Computed values

Compound, Symmetry, System, Functional, Remark, Result
rhombohedral Cd3Hg2SeTe4, R3m, -, r2SCAN+D3(BJ)-ATM, doubtful: the gap is so narrow that the bands may be inverted, CBM effective mass 0.03 m_e
tetragonal Rh3Ga(100) surface, I4/mmm, 5.7 Å thick film, PBEsol, -, specific surface energy 2.34 J/m2
hexagonal LaFI2, P6_3/mmc, "sheet, 4-layer slab", r2SCAN+D3(BJ), -, E_vac − E_CBM 3.71 eV
rhombohedral RbIrTe2(11-20) surface, R-3m, 4.1 Å thick film, PBEsol, -, theoretical bandgap energy 0.00 eV
orthorhombic Pd5Au2Ag, Pbam, "Cd dopant on an Ag site (Cd_Ag), 1 of 4 replaced", optB88-vdW, -, N(E) within ~0.4 eV of E_F 1.053 states/eV per atom
orthorhombic CsLa2CuSe4, Cmcm, "neutral La self-interstitial (La_i), 32-atom simulation cell, with respect to the elemental phases", HSE06, doubtful: it includes the strain energy of another functional's geometry, formation energy 1.83 eV
orthorhombic Mg4Sc4CoNi, Cmmm, -, PBEsol, -, formation energy from the elements -0.21 eV per atom
MgZrPd2, P4/mmm, "(110) surface, 6.8 Å film", HSE06, -, workfunction 3.98 eV
inverse trirutile WV2O6(001) surface, -, 4.3 Å thick film, BEEF-vdW, doubtful: it includes the strain energy of another functional's geometry, specific surface energy 1.41 J/m2
monoclinic lithium metatitanate (Li2TiO3), C2/c, "neutral Li on the Ti site (Li_Ti), 36-atom host supercell", PBEsol, -, total magnetization of the cell 2.995 μ_B; maximum spin magnetic moment on a single atom 0.378 μ_B
Nb5Ru3, Cmmm, -, PET-OMat-S (machine-learned potential), -, formation energy from the elements -0.21 eV per atom
monoclinic MgZrTiO5(100) surface, C2/m, 10.0 Å thick film, rMS-RPBEl, -, E_vac − E_CBM 4.04 eV
orthorhombic In2Te(010) surface, Cmcm, 6.5 Å thick film, PET-MAD-S 1.6 (machine-learned potential), -, specific surface energy 0.32 J/m2
Ge2BiSbSe5, Cm, "neutral Bi-on-Ge antisite (site 1 of 2), 36-atom cell, from the pure elements", LDA, doubtful: it includes the strain energy of another functional's geometry, formation energy -0.13 eV
orthorhombic ScSbTe, Pnma, -, PBEsol, doubtful: the gap is so narrow that the bands may be crossed or inverted, theoretical lowest direct band-gap energy E_dir 0.433 eV
rhombohedral Na2AgSbBr6, R3, "I dopant on a Br site (I_Br) (site 1 of 2), 1 of 24 replaced", MS1, doubtful: it includes the strain energy of another functional's geometry, substitution energy 0.41 eV
triclinic K2MnHgCl6, P-1, -, PET-OMat-S (machine-learned potential), not the ground state, volume per atom 27.4 A^3/atom
rhombohedral KNa2YI6, R3, "neutral missing Na atom (v_Na) (site 1 of 2), 30-atom simulation cell, with respect to the elemental phases", r2SCAN, -, formation energy 3.89 eV
orthorhombic ordered SnS0.5Se0.5, Pmc2_1, "sheet, 4-layer slab", GLLB-SC, -, theoretical bandgap energy 1.14 eV
monoclinic HfTaSSe3, Pm, "sheet, 2-layer slab", rev-vdW-DF2, -, N(E) within ~0.2 eV of E_F 0.361 states/eV per atom
SbTe5, P2/m, "neutral Te vacancy (next to 6 Te), 48-atom cell, Sb-rich", r2SCAN, -, formation energy 0.68 eV
monoclinic Mg3WO6(001) surface, P2_1/c, 11.3 Å thick film, PBEsol, -, E_vac − E_CBM 2.78 eV
Nb5Mn, P4/mmm, "(101) surface, 9.1 Å film", r2SCAN, -, N(E) within ~0.2 eV of E_F 0.999 states/eV per atom
orthorhombic GaAl4P4As(100) surface, Imm2, 7.8 Å thick film, HSE06, -, ⟨d_NN⟩ 2.340 Å; film thickness t from the outermost nuclear positions 6.520 Å; minimum distance between any two atoms 2.317 Å